{"compound": "BiRuO3", "space_group": "R3m", "method": "r2SCAN meta-GGA", "remark": "doubtful: it includes the strain energy of another functional's geometry", "E_form [eV/atom]": -0.96}
{"compound": "sodium aluminum phosphide (Na₃AlP₂)", "space_group": "C2/c, monoclinic", "system": "-4.5% (001) biaxial strain", "method": "DFT-LDA", "m_e* [m_0]": 0.49}
{"compound": "In₂AsSb", "space_group": "Cc, monoclinic", "method": "PET-OMat-S (machine-learned potential)", "cell volume per atom [A^3/atom]": 33.1}
{"compound": "GeBi₃SbS₇", "space_group": "P3m1, trigonal", "method": "r2SCAN+rVV10", "m_e* [m_0]": 0.25}